HSE predicts that CaMg2F6 in C2/m has a calculated minimum vertical gap between the valence and conduction bands of 9.37 eV.